* bare, unpassivated (110) RuAl, surface Al atom (bonded to 6 Ru and 3 Al, and to F of the adsorbate; level with the adsorbate-free surface's top heavy atom) beside reacted SiF4 (split into F3Si (on Ru) and F (on Al and Ru)), adsorbed at an areal density of 1.00/nm²: r2SCAN+rVV10 (remark: other products may be lower) minimum Al–Ru bond length 2.50 Å, longest Al–Ru bond length 2.76 Å, shortest Al-Al bond distance 2.85 Å, d_max(Al–Al) 3.00 Å, aluminum–fluorine bond distance to the adsorbate 1.77 Å